Mn$_{2}$YCaO$_{6}$ (Pmc2$_{1}$, no. 26) was studied in DFT-r2SCAN, where its bulk modulus equals 194 GPa.
Within r2SCAN+U, Ti$_{2}$Pd$_{3}$Mg$_{2}$O$_{12}$ (P$\bar{1}$, no. 2) is found to have a G-modulus of 63 GPa and an E-modulus of 159 GPa.
Within DFT-r2SCAN, CrNb5WO4 (P4/mmm) is found to have a maximum local magnetic moment of 3.02 μB, a net magnetization of 0.00 T, a magnitude of the spin polarisation of the Fermi-level density of states of 0.00 % and an energetic preference for ferromagnetism over the lowest-lying alternative ordering of -49 meV per magnetic atom.
Within DFT-r2SCAN, Ta4CuC (P213) is found to have a mass density of 14.79 g/cm³, an energy above the lowest-energy combination of other phases of 181 meV per atom, a cohesive energy (E$_{coh}$) of 7.39 eV per atom and a N(E$_{F}$) of 0.94 per eV per atom.
Within DFT-r2SCAN, Zr$_{2}$HfN$_{4}$ (I$\bar{4}$2d, no. 122) is found to have a net magnetization of 0.0 μB/atom.
Within DFT-r2SCAN, Al$_{10}$Ni$_{3}$Na$_{7}$O$_{24}$ (Amm2, no. 38) is found to have a mass density of 3.77 g/cm³ and a cohesive energy (E$_{coh}$) of 5.32 eV per atom.
Within r2SCAN+rVV10, CsInTe2 (C2/c) is found to have a G-modulus of 6 GPa and an E-modulus of 16 GPa.
Within r2SCAN+U, Ga$_{2}$Ni$_{2}$O$_{5}$ (Pmma, no. 51) is found to have a calculated energy gap of 2.1 eV.
Within DFT-HSE06, Co$_{4}$Fe$_{8}$V$_{3}$O$_{30}$P$_{3}$ (C2, no. 5) is found to have an average altermagnetic splitting ⟨ΔE⟩ from HSE06 of 0.293 eV.
Li$_{4}$SbBr (I4$_{1}$/amd, no. 141) was studied in a learned potential, on a structure that the potential relaxed and DFT didn't, where its volume after relaxation with a machine-learning interatomic potential instead of DFT equals 22.06 Å³/atom, its formation energy from a machine-learning potential on its own relaxed structure without DFT relaxation equals -0.992 eV per atom and its machine-learned force field energy above the hull of competing phases (MLFF-optimised geometry, not optimised by DFT) equals 98 meV per atom.
Sn$_{4}$Al$_{2}$Ru (Cmcm, no. 63) was studied in DFT-r2SCAN, where its calculated energy gap equals 0.0 eV.
Within r2SCAN+U, Ti$_{2}$MnGeO$_{6}$ (P1, no. 1) is found to have a calculated E$_{g}$ (direct) of 0.96 eV.
Within PBEsol+DMFT at 600 K, paramagnetic, FeTh2N4 (I4/mmm) (double counting: following, bands: pbesol, kelvin: 600) is found to have an energy gap from paramagnetic DMFT of 0.0 eV, a DMFT mass enhancement 1/Z of 2.70, a linear specific-heat coefficient γ (DMFT, per f.u.) of 38.3 mJ/(mol K²), a largest long-lived local moment along one axis in paramagnetic DMFT of 1.31 μB and a maximum DMFT instantaneous local moment √⟨m_z²⟩ of 2.06 μB.
Within DFT-r2SCAN, Li7O2 (Pmmn) is found to have a mean atomic volume of 13 Å³/atom.
Fe2O3 (Cmc21) was studied in DFT-HSE06, where its average altermagnetic splitting ⟨ΔE⟩ from HSE06 equals 0.030 eV.
Within DFT-r2SCAN, NiLa$_{3}$O$_{4}$ (P3m1, no. 156) is found to have a formation energy per atom of -3.1 eV per atom.
Within DFT-HSE06, Be$_{3}$CaO$_{4}$ (Ama2, no. 40) is found to have a formation energy per atom of -2.8 eV per atom.
NiCsO$_{2}$ (Fd$\bar{3}$m, no. 227) was studied in r2SCAN+U, where its net magnetization equals 0.0 μB/atom.
Within DFT-r2SCAN, rock-salt TiN (Fm-3m) is found to have a mass density of 5.42 g/cm³, a cohesive energy (E$_{coh}$) of 6.68 eV per atom and a N(E$_{F}$) of 0.407 per eV per atom. In experiments on it, the density is 5.4 g/cm³ (cubic (fcc)) and the cohesive energy is 6.6 eV per atom (NaCl type).
Within r2SCAN+U, V$_{3}$LaO$_{6}$ (P2$_{1}$/c, no. 14) is found to have a maximum local magnetic moment of 1.52 μB and an energetic preference for ferromagnetism over the lowest-lying alternative ordering of -10 meV per magnetic atom.
Within DFT-PBEsol, Os$_{5}$Re$_{2}$MoC$_{2}$ (P$\bar{6}$m2, no. 187) (compare: mixture) is found to have a PBEsol equilibrium volume of 12.41 Å³/atom and an E$_{f}$ (PBEsol) of -0.051 eV per atom.
o'-P2O5 (Pnma) was studied in GW (G0W0@r2SCAN), where its calculated energy gap equals 9.4 eV. Experiment gives P2O5 (amorphous) an optical gap of 8.6 eV (UV absorption edge).
TiYO$_{3}$ (Cc, no. 9) was studied in r2SCAN+U, where its G-modulus equals 73 GPa and its E-modulus equals 188 GPa.
Within r2SCAN+rVV10, Nb$_{3}$As$_{4}$ (P6$_{3}$/mmc, no. 194) is found to have a mean atomic volume of 18 Å³/atom.
Within DFT-r2SCAN, MoSrSiO$_{6}$ (P$\bar{1}$, no. 2) is found to have a formation energy per atom of -2.8 eV per atom.
Within PBEsol+DMFT at 600 K with a fixed double counting, paramagnetic, Ni$_{9}$TiHf$_{2}$ (R$\bar{3}$m, no. 166) (double counting: fixed, bands: pbesol, kelvin: 600) is found to have an energy gap from paramagnetic DMFT of 0.0 eV, a DMFT mass enhancement 1/Z of 1.25, a linear specific-heat coefficient γ (DMFT, per f.u.) of 12.3 mJ/(mol K²), a largest long-lived local moment along one axis in paramagnetic DMFT of 0.05 μB and a maximum DMFT instantaneous local moment √⟨m_z²⟩ of 1.61 μB.
MnRe$_{2}$V (Fm$\bar{3}$m, no. 225) was studied in DFT-r2SCAN, where its formation energy per atom equals -0.1 eV per atom.
Within r2SCAN+rVV10, InCuBr$_{4}$ (P$\bar{3}$, no. 147) is found to have a mean atomic volume of 28 Å³/atom.
FeMoGe (F$\bar{4}$3m, no. 216) was studied in r2SCAN+rVV10, where its G-modulus equals 108 GPa and its E-modulus equals 280 GPa.
Within DFT-r2SCAN, La$_{2}$O$_{3}$(211) surface (Pbcn, no. 60) (remark: perhaps lowered by a distortion) is found to have a γ$_{surf}$ of 0.9 J/m².
CrNa$_{3}$F$_{5}$ (Cm, no. 8) was studied in r2SCAN+U, where its mass density equals 3.02 g/cm³ and its energy above the lowest-energy combination of other phases equals 95 meV per atom.
Within r2SCAN+U, TlFeO(CO3) (P21/c) is found to have a calculated energy gap of 2.3 eV.